Computed values

[r2SCAN meta-GGA] C dangling bond (backed by three C) with added H near the interface of SiO2 on diamond(111), 0.9 Å into the diamond from interface 2 (remark: one site in one model; a lower structure may be missing; not checked against measurements): passivation reaction energy (negative if exothermic) exchanging atoms with H2 molecules (Fermi level at mid-gap of diamond) = -2.12 eV
[RPBE-D3//r2SCAN+rVV10] WF6 adsorbed on bare amorphous Al2O3, coverage 0.90 per nm², reacted: split into WF5 (on Al and O) and F (on Al), 1 W-F bond opened (remark: not checked against measurements; one small patch, and a learned potential made the glass; other products may be lower): reactive adsorption energy from the gas (negative if exothermic) = -2.41 eV